{"formula": "Ge–Si bond cleavage in GeH3-SiH3 (a cluster model of SiGe) by HF in aqueous solution", "case": "3 further explicit waters, etchant at 1 mol/L, direct path with no adduct", "xc": "r²SCAN-D4/SMD//B3LYP-D4", "remark": "this method missed its lab check; ωB97M-V's barriers for Ge and SiGe are far above those from measured etch rates", "Gibbs energy of activation at 25 °C taken as the largest increase from the reactants or any preceding minimum [kJ/mol]": 166.6, "log10 of the Eyring rate constant per bond (s⁻¹) at 25 °C and 1 M etchant": -16.4}
{"formula": "Ge-Ge bond cleavage in GeH(GeH3)2-GeH3 (a cluster model of germanium) by HF2⁻ in aqueous solution", "case": "3 further explicit waters, etchant at 1 mol/L, direct path with no adduct", "xc": "ωB97M-V/SMD//B3LYP-D4", "remark": "this method missed its lab check; ωB97M-V's barriers for Ge and SiGe are far above those from measured etch rates", "Gibbs energy of activation at 25 °C taken as the largest increase from the reactants or any preceding minimum [kJ/mol]": 156.3, "log10 of the Eyring rate constant per bond (s⁻¹) at 25 °C and 1 M etchant": -14.6, "Eyring log(k2/M⁻¹ s⁻¹) per bond at 25 °C and infinite dilution": -14.6}
{"formula": "gas-phase ion-pair dissociation e⁻ + ZrOBr2 → ZrBr2⁺ + O⁻ + e⁻", "xc": "PBE0-D3(BJ)//ωB97X-D3(BJ)", "remark": "not checked against measurements", "thermochemical threshold at 0 K [eV]": 13.15}
{"formula": "the gas-phase dissociative electron attachment e⁻ + BBrI2 → BI2 + Br⁻", "xc": "PBE0-D3(BJ)//ωB97X-D3(BJ)", "remark": "not checked against measurements", "thermochemical threshold at 0 K [eV]": 0.87}
{"formula": "gas-phase dissociation SnMe3Ph → SnMe2Ph + CH3", "xc": "ωB97M-V//ωB97X-D3(BJ)", "remark": "not checked against measurements", "ΔE_diss(0 K) [eV]": 2.97}
{"formula": "In on free-standing graphene with an N_4 divacancy (N substituting rim carbons)", "xc": "rev-vdW-DF2 on r²SCAN+rVV10 geometries", "remark": "not checked against measurements; leaving the opening costs more", "activation energy for penetration of the sheet from the site where it lands [eV]": 1.44}
{"formula": "bixbyite scandium(III) oxide", "case": "Na at an interstitial site (Na_i), in the lowest form on its migration path", "xc": "PBEsol", "remark": "not checked against measurements", "minimum principal component of the elastic dipole tensor, charge state +1, Fermi level at the valence band maximum (positive for expansion) [eV]": 8.3, "intermediate principal component of the defect elastic dipole in charge state +1, Fermi energy at the valence-band maximum, positive for a defect that expands the host [eV]": 8.3, "P1 in the +1 charge state for EF = Ev (elastic dipole principal values ordered P1 ≥ P2 ≥ P3, positive for dilatation of the crystal) [eV]": 8.6}
{"formula": "moly disilicide (MoSi2)", "sg": "I4/mmm", "case": "Ag diffusing by the vacancy mechanism, on Mo's site, paired with a vacancy of Mo, rich limits set by the pure elements or spontaneous vacancies, ignoring other compounds", "xc": "PBEsol on r²SCAN geometries", "remark": "the same calculation in r2SCAN missed its lab check; may not be converged with the cell's size; an upper bound; diffusion in real samples may be far faster", "Ea for diffusion, equilibrium cv, Mo-rich [eV]": 9.90, "Ea for diffusion, equilibrium cv, Si-rich [eV]": 8.09}
{"formula": "clean ruthenium (0001) surface", "case": "reaction Ru(C6H6)(chd) → C12H13Ru* + H* (by C-H scission; Ru(C6H6)(chd) = (benzene)(1,3-cyclohexadiene)ruthenium) at a full inhibitor layer of (dimethylamino)trimethylsilane (bound by SiMe3(NMe2) → SiC5H14N* + ½ H2; 1.9 per nm²), 1.57 nm² cell, gas at 10 Pa", "xc": "transition-state theory on optB88-vdW//r²SCAN+rVV10", "remark": "not checked against measurements; the inhibitors move aside, over an unknown barrier; with estimated vibrations", "common logarithm of the forward reaction rate coefficient (per second, from the adsorbed state) at 250 °C": 9.3, "log10 of the reverse rate constant in s⁻¹ at 250 °C": 7.5, "lg of the reactive collision probability at the surface at 250 °C": -2.2}
{"formula": "amorphous SiO2 of low density", "case": "reaction Si-O + HF → Si-F + H-O of one molecule with one Si-O bond, lowest found in a search over such bonds", "xc": "PBE0-D3(BJ) on r²SCAN+rVV10 geometries", "remark": "the same calculation in r2SCAN+rVV10 missed its lab check on reaction energies; the glass is a bond-switching model", "ΔE_rxn (vs. free molecule + empty glass, negative = favourable) [eV]": -0.79}
{"formula": "gaseous RuCp", "case": "name: (cyclopentadienyl)ruthenium", "xc": "ωB97M-V//ωB97X-D3(BJ)", "electronic energy of the quartet relative to the doublet [eV]": 0.24}
{"formula": "Ga transport along the Σ9 (221) symmetric [1-10]-tilt grain boundary in face-centered cubic Al", "xc": "r2SCAN", "remark": "this method missed its lab check", "activation energy Q for diffusion parallel to [1-10], incl. any defect formation [eV]": 0.82, "activation energy Q for diffusion parallel to [11-4], incl. any defect formation [eV]": 0.91, "activation energy in the easiest direction minus the bulk value [eV]": -0.59, "activation energy in the easiest direction minus the bulk value, plus the segregation energy [eV]": -0.81}
{"formula": "aqueous cleavage of the Si-O bond of Si(OH)-O at a corner of the prism Si6O9, on the edge between its two triangles, whose other corners bear H (a cluster model of SiO2) by water (helped by H3PO4)", "case": "3 further explicit waters, etchant at 1 mol/L, associative path", "xc": "LC-ωPBE-D3(BJ)/SMD//B3LYP-D4", "remark": "this method missed its lab check; the change with temperature is unreliable", "log10 of the Eyring rate constant per bond (s⁻¹) at 80 °C and 1 M etchant": -3.4, "log10 of the Eyring rate constant per bond (s⁻¹) at 160 °C and 1 M etchant": -2.6}
{"formula": "one Pd atom on free-standing monolayer 1H-MoS2 with two S vacancies, one in each face and as close as they can be, at 2% biaxial tension", "xc": "HSE06+rVV10 on r²SCAN+rVV10 geometries", "remark": "the same calculation in r2SCAN+rVV10 missed its lab check", "E_ads at the most favorable site, referenced to the isolated atom, positive for binding [eV]": 4.08, "ΔETS for atom permeation, referenced to the gas-phase atom [eV]": -1.71, "energy relative to an adatom on the pristine sheet at its deepest site [eV]": -1.81, "ETS for penetration vs. adatom on the pristine sheet [eV]": 0.56}
{"formula": "alpha-aluminium oxide", "sg": "R-3c", "case": "O vacancy defect neighboring a N atom occupying an O lattice site (Vac_O–N_O), in its lowest form at each charge", "xc": "DD-r²SCAN", "remark": "not checked against measurements", "V_rel (q = 0) [Å3]": 2.6}
{"formula": "MoAl4 intermetallic", "sg": "Cm", "case": "r2SCAN structure, axes c < a < b", "xc": "r²SCAN + SOC + Boltzmann transport with a constant mean free path", "remark": "not checked against measurements", "transverse ordinary magnetoresistance Δρ/ρ0 (three-axis mean, B × mean free path = 100 T·nm) [%]": 1.2, "transverse ordinary magnetoresistance Δρ/ρ0 (three-axis mean, B × mean free path = 1000 T·nm) [%]": 40, "orbital LMR at B × MFP = 100 T nm (mean of three axes) [%]": 0.42, "orbital LMR at B × MFP = 1000 T nm (mean of three axes) [%]": 13}
{"formula": "atomic F adsorbed on Ir(211) precovered with 7.3 CO per nm²", "case": "1.09 nm² cell", "xc": "r²SCAN+rVV10//rev-vdW-DF2", "remark": "the same calculation in rev-vdW-DF2 missed its lab check on clean surfaces; the layer rearranges into a lower form than its reference", "adsorption energy, with more negative values meaning stronger binding [eV]": -3.73, "change in adsorption energy relative to the clean surface (positive = weaker binding) [eV]": 0.46}
{"formula": "cubic zinc-blende ZnO with 50% of the cations substituted by Mg", "case": "stress-free, one quasi-random Zn24Mg24O48 cell", "xc": "r²SCAN+rVV10", "remark": "not checked against measurements", "energy relative to the wurtzite phase [meV per formula unit]": 35.9}
{"formula": "interstitial H in amorphous In-Zn oxide (In:Zn = 1:2)", "case": "156-atom sample no. 1", "xc": "HISS", "remark": "a learned potential made the glass; not checked against measurements", "level depth EC − ε(+1/-1) with each charge at its own most stable site (charge -1 limited to the hydride form) [eV]": -0.67, "trap depth below EC of the (+1/-1) level, with the energetically preferred site taken for each charge [eV]": -0.59}
{"formula": "amorphous 1:3:6 indium-gallium-zinc oxide", "case": "Ga atom (neighbours O at 1.83, 1.85 and 1.87 Å; nearest metal Zn at 3.01 Å; 1.8 Å from the defect) with the most spin in its sphere at an O vacancy (charge +1; the missing O was bonded to 1 Ga and 3 Zn; nearest metals Zn at 1.8 Å, Ga at 1.8 Å, Zn at 2.4 Å, Zn at 2.7 Å and Zn at 3.3 Å)", "xc": "LAK on r²SCAN geometries", "remark": "not checked against measurements; a learned potential made the glass; the isotropic part lacks core polarization; this form is never the stable one in HSE06", "A_iso(⁶⁹Ga) [MHz]": 1457, "⁶⁹Ga principal hyperfine coupling (smallest in magnitude) [MHz]": 1389, "intermediate-magnitude ⁶⁹Ga A-tensor principal component [MHz]": 1391, "largest-magnitude principal value of the ⁶⁹Ga hyperfine tensor [MHz]": 1591}
{"formula": "zinc- and titanium-codoped wurtzite AlN, with 16.7% and 16.7% of cation sites occupied, respectively", "case": "(0001) film at +3% biaxial strain, one quasi-random Al32Zn8Ti8N48 cell, single domain", "xc": "r2SCAN", "remark": "not checked against measurements", "elastic stiffness C11 [GPa]": 299, "elastic stiffness C12 [GPa]": 108, "elastic stiffness C13 [GPa]": 112, "elastic stiffness C33 [GPa]": 212, "elastic stiffness C44 [GPa]": 109}
{"formula": "gas-phase ion-pair formation e⁻ + AlMe2(NH3) → AlMe2⁻ + NH3⁺ + e⁻", "xc": "B2GP-PLYP-D3(BJ)//ωB97X-D3(BJ)", "remark": "not checked against measurements", "thermochemical threshold at 0 K [eV]": 10.06}
{"formula": "gas-phase reaction AlH2(iPr) → AlH3 + propene", "xc": "ωB97M-V//PBE0-D3(BJ)", "remark": "this method missed its lab check", "enthalpy of activation at 298 K (one step) [kJ/mol]": 114.2, "Gibbs free energy of activation at 298 K and 1 bar (one step) [kJ/mol]": 119, "Gibbs free energy of activation at 500 K and 1 bar (one step) [kJ/mol]": 121, "Gibbs free energy of activation at 700 K and 1 bar (one step) [kJ/mol]": 123}
{"formula": "single hydrogen atom at an oxygen vacancy site in amorphous In-Ga-Zn oxide, cation ratio In:Ga:Zn = 3:1:1", "case": "charge -1, with H bonded to Zn at 1.76 Å, In at 1.91 Å, In at 2.01 Å, and 2.49 Å from the nearest O", "xc": "r2SCAN", "remark": "a learned potential made the glass; this method's wavenumbers just missed their lab check", "highest harmonic vibrational frequency of H [cm^-1]": 1364, "QTAIM charge of H [e]": -0.47}